- LiNbO3-type MgTiO3 (R3c), temperature: 300: Boltzmann equation in PET-MAD, on a structure that the potential relaxed and DFT didn't mean lattice thermal conductivity at 300 K by the Boltzmann equation in a learned potential 13.15 W/(m K), lattice thermal conductivity in its best direction at 300 K by the Boltzmann equation in a learned potential 13.58 W/(m K), lattice thermal conductivity in its worst direction at 300 K by the Boltzmann equation in a learned potential 12.3 W/(m K), ratio of the best direction's lattice thermal conductivity to the worst's at 300 K by the Boltzmann equation in a learned potential 1.10, mean lattice thermal conductivity with one isotope of each element at 300 K by the Boltzmann equation in a learned potential 13.33 W/(m K), mean width of the phonons, as a share of their frequency, at 300 K by the Boltzmann equation in a learned potential 1.3 % [measured: MgTiO3 (R-3): thermal conductivity 7.53 W/(m K) (commercial dielectric ceramic grade)]
- K<sub>2</sub>Se (Pnma, #62), temperature: 300: Boltzmann equation in PET-MAD, on a structure that the potential relaxed and DFT didn't mean lattice thermal conductivity at 300 K by the Boltzmann equation in a learned potential 0.69 W/(m K), lattice thermal conductivity in its best direction at 300 K by the Boltzmann equation in a learned potential 0.72 W/(m K), lattice thermal conductivity in its worst direction at 300 K by the Boltzmann equation in a learned potential 0.66 W/(m K), ratio of the best direction's lattice thermal conductivity to the worst's at 300 K by the Boltzmann equation in a learned potential 1.10, mean lattice thermal conductivity with one isotope of each element at 300 K by the Boltzmann equation in a learned potential 0.69 W/(m K), mean width of the phonons, as a share of their frequency, at 300 K by the Boltzmann equation in a learned potential 5.5 %
- Na2CaOsO6 (P21/c), temperature: 300: Boltzmann equation in PET-MAD, on a structure that the potential relaxed and DFT didn't mean lattice thermal conductivity at 300 K by the Boltzmann equation in a learned potential 1.93 W/(m K), lattice thermal conductivity in its best direction at 300 K by the Boltzmann equation in a learned potential 2.06 W/(m K), lattice thermal conductivity in its worst direction at 300 K by the Boltzmann equation in a learned potential 1.76 W/(m K), ratio of the best direction's lattice thermal conductivity to the worst's at 300 K by the Boltzmann equation in a learned potential 1.17, mean lattice thermal conductivity with one isotope of each element at 300 K by the Boltzmann equation in a learned potential 1.93 W/(m K), mean width of the phonons, as a share of their frequency, at 300 K by the Boltzmann equation in a learned potential 4.7 %
- SmOF (P6<sub>3</sub>/m, #176), temperature: 300: Boltzmann equation in PET-OMat, on a structure that the potential relaxed and DFT didn't mean lattice thermal conductivity at 300 K by the Boltzmann equation in a learned potential 3.63 W/(m K), lattice thermal conductivity in its best direction at 300 K by the Boltzmann equation in a learned potential 4.54 W/(m K), lattice thermal conductivity in its worst direction at 300 K by the Boltzmann equation in a learned potential 3.17 W/(m K), ratio of the best direction's lattice thermal conductivity to the worst's at 300 K by the Boltzmann equation in a learned potential 1.43, mean lattice thermal conductivity with one isotope of each element at 300 K by the Boltzmann equation in a learned potential 3.65 W/(m K), mean width of the phonons, as a share of their frequency, at 300 K by the Boltzmann equation in a learned potential 3.4 %
- CdZrO<sub>3</sub> (R3c, #161), temperature: 300: Boltzmann equation in PET-MAD, on a structure that the potential relaxed and DFT didn't mean lattice thermal conductivity at 300 K by the Boltzmann equation in a learned potential 5.29 W/(m K), lattice thermal conductivity in its best direction at 300 K by the Boltzmann equation in a learned potential 5.49 W/(m K), lattice thermal conductivity in its worst direction at 300 K by the Boltzmann equation in a learned potential 4.90 W/(m K), ratio of the best direction's lattice thermal conductivity to the worst's at 300 K by the Boltzmann equation in a learned potential 1.12, mean lattice thermal conductivity with one isotope of each element at 300 K by the Boltzmann equation in a learned potential 5.34 W/(m K), mean width of the phonons, as a share of their frequency, at 300 K by the Boltzmann equation in a learned potential 3.1 %
- NaLiTa2S4 (P-3m1), temperature: 300: Boltzmann equation in PET-MAD, on a structure that the potential relaxed and DFT didn't mean lattice thermal conductivity at 300 K by the Boltzmann equation in a learned potential 8.84 W/(m K), lattice thermal conductivity in its best direction at 300 K by the Boltzmann equation in a learned potential 11.92 W/(m K), lattice thermal conductivity in its worst direction at 300 K by the Boltzmann equation in a learned potential 2.69 W/(m K), ratio of the best direction's lattice thermal conductivity to the worst's at 300 K by the Boltzmann equation in a learned potential 4.43, mean lattice thermal conductivity with one isotope of each element at 300 K by the Boltzmann equation in a learned potential 8.89 W/(m K), mean width of the phonons, as a share of their frequency, at 300 K by the Boltzmann equation in a learned potential 1.5 %
- Pb2LuSbO6 (C2/c), temperature: 300: Boltzmann equation in PET-MAD, on a structure that the potential relaxed and DFT didn't mean lattice thermal conductivity at 300 K by the Boltzmann equation in a learned potential 1.28 W/(m K), mean lattice thermal conductivity with one isotope of each element at 300 K by the Boltzmann equation in a learned potential 1.28 W/(m K), mean width of the phonons, as a share of their frequency, at 300 K by the Boltzmann equation in a learned potential 5.7 %, share of the lattice thermal conductivity that is tunnelling between modes at 300 K by the Boltzmann equation in a learned potential 38 %, share of the heat-carrying phonons' scattering that is by four-phonon collisions at 300 K by the Boltzmann equation in a learned potential 16 %, free path beyond which half of the heat is carried at 300 K by the Boltzmann equation in a learned potential 1.9 nm
- KCeIO<sub>6</sub> (P312, #149), temperature: 300: Boltzmann equation in PET-OMat (on a structure that the potential relaxed and DFT didn't) mean lattice thermal conductivity at 300 K by the Boltzmann equation in a learned potential 1.50 W/(m K), lattice thermal conductivity in its best direction at 300 K by the Boltzmann equation in a learned potential 2.00 W/(m K), lattice thermal conductivity in its worst direction at 300 K by the Boltzmann equation in a learned potential 0.60 W/(m K), ratio of the best direction's lattice thermal conductivity to the worst's at 300 K by the Boltzmann equation in a learned potential 3.26, mean lattice thermal conductivity with one isotope of each element at 300 K by the Boltzmann equation in a learned potential 1.50 W/(m K), mean width of the phonons, as a share of their frequency, at 300 K by the Boltzmann equation in a learned potential 3.1 %
- KAgO2 (Cmcm), temperature: 300: Boltzmann equation in PET-MAD, on a structure that the potential relaxed and DFT didn't mean lattice thermal conductivity at 300 K by the Boltzmann equation in a learned potential 4.61 W/(m K), lattice thermal conductivity in its best direction at 300 K by the Boltzmann equation in a learned potential 10.35 W/(m K), lattice thermal conductivity in its worst direction at 300 K by the Boltzmann equation in a learned potential 1.30 W/(m K), ratio of the best direction's lattice thermal conductivity to the worst's at 300 K by the Boltzmann equation in a learned potential 7.94, mean lattice thermal conductivity with one isotope of each element at 300 K by the Boltzmann equation in a learned potential 4.65 W/(m K), mean width of the phonons, as a share of their frequency, at 300 K by the Boltzmann equation in a learned potential 3.0 %
- MgBr<sub>2</sub> (Pnnm, #58), temperature: 300: Boltzmann equation in PET-MAD, on a structure that the potential relaxed and DFT didn't mean lattice thermal conductivity at 300 K by the Boltzmann equation in a learned potential 2.18 W/(m K), lattice thermal conductivity in its best direction at 300 K by the Boltzmann equation in a learned potential 2.95 W/(m K), lattice thermal conductivity in its worst direction at 300 K by the Boltzmann equation in a learned potential 1.73 W/(m K), ratio of the best direction's lattice thermal conductivity to the worst's at 300 K by the Boltzmann equation in a learned potential 1.71, mean lattice thermal conductivity with one isotope of each element at 300 K by the Boltzmann equation in a learned potential 2.21 W/(m K), mean width of the phonons, as a share of their frequency, at 300 K by the Boltzmann equation in a learned potential 3.9 %
- ZnCl<sub>2</sub> (I-42d, #122), temperature: 300: Boltzmann equation in PET-MAD, on a structure that the potential relaxed and DFT didn't mean lattice thermal conductivity at 300 K by the Boltzmann equation in a learned potential 0.86 W/(m K), lattice thermal conductivity in its best direction at 300 K by the Boltzmann equation in a learned potential 1.08 W/(m K), lattice thermal conductivity in its worst direction at 300 K by the Boltzmann equation in a learned potential 0.75 W/(m K), ratio of the best direction's lattice thermal conductivity to the worst's at 300 K by the Boltzmann equation in a learned potential 1.45, mean lattice thermal conductivity with one isotope of each element at 300 K by the Boltzmann equation in a learned potential 0.86 W/(m K), mean width of the phonons, as a share of their frequency, at 300 K by the Boltzmann equation in a learned potential 3.7 %
- SrAl<sub>2</sub>Sb<sub>2</sub> (R-3m, #166), temperature: 300, grain: 50: Boltzmann equation in PET-MAD, on a structure that the potential relaxed and DFT didn't mean lattice thermal conductivity at 300 K by the Boltzmann equation in a learned potential 7.99 W/(m K), lattice thermal conductivity in its best direction at 300 K by the Boltzmann equation in a learned potential 8.90 W/(m K), lattice thermal conductivity in its worst direction at 300 K by the Boltzmann equation in a learned potential 6.17 W/(m K), ratio of the best direction's lattice thermal conductivity to the worst's at 300 K by the Boltzmann equation in a learned potential 1.44, mean lattice thermal conductivity with one isotope of each element at 300 K by the Boltzmann equation in a learned potential 8.06 W/(m K), mean width of the phonons, as a share of their frequency, at 300 K by the Boltzmann equation in a learned potential 0.9 %
- AgInHfS<sub>4</sub> (Imma, #74), temperature: 300: Boltzmann equation in PET-MAD, on a structure that the potential relaxed and DFT didn't mean lattice thermal conductivity at 300 K by the Boltzmann equation in a learned potential 1.42 W/(m K), lattice thermal conductivity in its best direction at 300 K by the Boltzmann equation in a learned potential 1.82 W/(m K), lattice thermal conductivity in its worst direction at 300 K by the Boltzmann equation in a learned potential 1.08 W/(m K), ratio of the best direction's lattice thermal conductivity to the worst's at 300 K by the Boltzmann equation in a learned potential 1.69, mean lattice thermal conductivity with one isotope of each element at 300 K by the Boltzmann equation in a learned potential 1.43 W/(m K), mean width of the phonons, as a share of their frequency, at 300 K by the Boltzmann equation in a learned potential 4.4 %
- PtI<sub>3</sub> (C2/c, #15), temperature: 300: Boltzmann equation in PET-OMAD, on a structure that the potential relaxed and DFT didn't mean lattice thermal conductivity at 300 K by the Boltzmann equation in a learned potential 0.30 W/(m K), lattice thermal conductivity in its best direction at 300 K by the Boltzmann equation in a learned potential 0.47 W/(m K), lattice thermal conductivity in its worst direction at 300 K by the Boltzmann equation in a learned potential 0.19 W/(m K), ratio of the best direction's lattice thermal conductivity to the worst's at 300 K by the Boltzmann equation in a learned potential 2.49, mean lattice thermal conductivity with one isotope of each element at 300 K by the Boltzmann equation in a learned potential 0.30 W/(m K), mean width of the phonons, as a share of their frequency, at 300 K by the Boltzmann equation in a learned potential 5.1 %
- SrWO<sub>4</sub> (I4<sub>1</sub>/amd, #141), temperature: 300: Boltzmann equation in PET-MAD, on a structure that the potential relaxed and DFT didn't mean lattice thermal conductivity at 300 K by the Boltzmann equation in a learned potential 2.49 W/(m K), lattice thermal conductivity in its best direction at 300 K by the Boltzmann equation in a learned potential 3.31 W/(m K), lattice thermal conductivity in its worst direction at 300 K by the Boltzmann equation in a learned potential 2.09 W/(m K), ratio of the best direction's lattice thermal conductivity to the worst's at 300 K by the Boltzmann equation in a learned potential 1.58, mean lattice thermal conductivity with one isotope of each element at 300 K by the Boltzmann equation in a learned potential 2.50 W/(m K), mean width of the phonons, as a share of their frequency, at 300 K by the Boltzmann equation in a learned potential 5.1 % [measured: SrWO4 (I41/a): thermal conductivity 3 W/(m K) (single crystal, 298 K)]
- LuAcO<sub>3</sub> (Pnma, #62), temperature: 300: Boltzmann equation in PET-OMat, on a structure that the potential relaxed and DFT didn't mean lattice thermal conductivity at 300 K by the Boltzmann equation in a learned potential 3.14 W/(m K), lattice thermal conductivity in its best direction at 300 K by the Boltzmann equation in a learned potential 3.47 W/(m K), lattice thermal conductivity in its worst direction at 300 K by the Boltzmann equation in a learned potential 2.59 W/(m K), ratio of the best direction's lattice thermal conductivity to the worst's at 300 K by the Boltzmann equation in a learned potential 1.34, mean lattice thermal conductivity with one isotope of each element at 300 K by the Boltzmann equation in a learned potential 3.14 W/(m K), mean width of the phonons, as a share of their frequency, at 300 K by the Boltzmann equation in a learned potential 3.7 %